formula	space group	system	theory	remark	result
thermal ALD of MoSi2 on Si-terminated tetragonal MoSi2(112) from Mo(N(CH3)2)4, then Si2Cl6, then H2	-	doses: 10 Pa for 2 s then 100 Pa for 10 s then 100 Pa for 10 s, with 5 s purges	a mean-field microkinetic model on r2SCAN+rVV10//rev-vdW-DF2 (worse than guessing on published processes)	this model missed its lab check; growth from the precursor alone may be false; the model has no sink for the precursor's carbon, so any that stays limits growth; self-limited growth, off the film's composition; not yet steady	net Mo GPC at 200 °C 0.75 atoms/nm²; net Si GPC at 200 °C 0.00 atoms/nm²
cubic Ni3Si	#221	nickel interstitial	PBEsol	not checked against measurements	effective formation energy at 300 °C and exact stoichiometry 3.58 eV
amorphous phase of In-Ga-Zn-O with 1:3:2 cation stoichiometry	-	O atom (bonded to 2 Ga and 1 Zn; 3.60 Å from the defect) at an O vacancy (charge +2; the missing O was bonded to 2 In and 1 Zn; nearest metals In at 2.2 Å, In at 2.5 Å, Zn at 2.7 Å, Ga at 3.4 Å and Ga at 3.5 Å)	r2SCAN	such values missed their lab check; a learned potential made the glass; includes a lasting rearrangement of the glass	oxygen-17 quadrupolar coupling C_Q 5.91 MHz; electric-field-gradient (EFG) asymmetry η 0.53
the gas-phase reaction Si(CH3)3(N(C(CH3)(NCH(CH3)2))(CH(CH3)2)) → Si(CH3)3(N(C(CH3)(NH))(CH(CH3)2)) + CH3CHCH2	-	-	optB88-vdW//PBE0-D3(BJ)	not checked against measurements; a species has a lower, rearranged form	ΔH_rxn at 298 K 72.9 kJ/mol
bare Ru(0001)	-	C atom (in C6H14NSi; bonded to H, N and 2 C; one of 2 alike) of reacted SiH3(NiPr2) (split into C6H14NSi (on Ru) and 3 × H (on Ru)), coverage 0.99 per nm²	r2SCAN on r2SCAN+rVV10 geometries	other products may be lower; the hole is probably overscreened in this small cell; a charge-transfer final state, so the main line may lie higher	Bader charge on C in the core-hole state, including the charge of the hole -0.71 e; ΔN_Bader of the adsorbate (core-hole state minus ground state, overestimates charge transfer) 0.57
monolayer H-terminated Si(110) (one H per top Si atom) after uptake of a further 4.8 H atoms per nm²	-	1.25 nm² cell	r2SCAN+rVV10	a rebuilt layer, which a real surface needn't reach	⟨q_Bader⟩, added H, CN_Si = 1 -0.67 e; mean H-Si bond distance for added H coordinated to 1 Si 1.488 Å
gaseous TaH2Cl⁻	-	quartet, anion of: chlorodihydridotantalum	PBE0-D3(BJ)//ωB97X-D3(BJ)	a ground state's spin is unsure	ΔE_elec (doublet − quartet) 0.30 eV
gas-phase reaction HfI4 + SiH3OSiOSiH3 → Hf(SiI(OSiH3)2)I3	-	second reactant: a molecular model of a twofold Si, which is a silylene; surface modeled: silica	collision-limit rate theory on PW6B95-D3(BJ)//ωB97X-D3(BJ)	not checked against measurements; no saddle was found, and the real rate may be far lower; the new group bends back onto the metal, which a surface may not allow; one step's saddle wasn't found in DFT; the bond is only partly broken in the product	log10 of the upper-bound bimolecular rate constant in cm³/(molecule·s) at 100 °C (high-pressure limit) -9.7; log10 of the upper-bound bimolecular rate constant in cm³/(molecule·s) at 200 °C (high-pressure limit) -9.6; log10 of the upper-bound bimolecular rate constant in cm³/(molecule·s) at 300 °C (high-pressure limit) -9.6; log10 of the upper-bound bimolecular rate constant in cm³/(molecule·s) at 400 °C (high-pressure limit) -9.9
AlFI(ads) → AlF(ads) + I(ads) on NiAl(110) with mixed Al/Ni termination	-	-	RPBE//rev-vdW-DF2	-	forward barrier Ea,fwd, referenced to the adsorbed reactant 0.22 eV
clean W(110)	-	H2 adsorbed on a full inhibitor layer of 3-hexyne (bound by hexyne → C6H9* + ½ H2; 3.4 per nm²), 1.48 nm² cell	RPBE//r2SCAN+rVV10	r2SCAN+rVV10 missed its lab check on layers' densities and losses	E_ads of the molecule (negative = bound) 0.02 eV
freestanding (011)-oriented monoclinic Hf0.5Zr0.5O2 (P21/c) thin film with a thickness of 8 cation layers	-	Hf and Zr in alternate planes, with 3 × (O replaced by NH) on each face per 38 Å² cell	r2SCAN+rVV10	not checked against measurements; sensitive to the arrangement of H	mean cation–anion bond length in cation layer 7 (numbered from the higher-vacuum-level side) 2.153 Å; mean cation–anion bond length in cation layer 8 (numbered from the higher-vacuum-level side) 2.100 Å
HfO2 with the monoclinic P21/c structure, Sc acceptors on 6.25% of the cation sublattice, O-site vacancies (1.56%) providing charge compensation	-	clamped to the polar phase's (001) plane at +2% biaxial strain, in its own lowest orientation, one quasi-random Hf30Sc2O63 cell	PBEsol	not checked against measurements	mean static k value at fixed strain 18.0; strain-clamped static permittivity along the film normal, with both the long axis and the twofold axis in the plane of the film 20.3; mean electronic dielectric constant 4.90; smallest principal component of the clamped static dielectric tensor 15.3; middle principal static relative permittivity at fixed strain 18.2; largest principal low-frequency dielectric constant, clamped (fixed strain) 20.4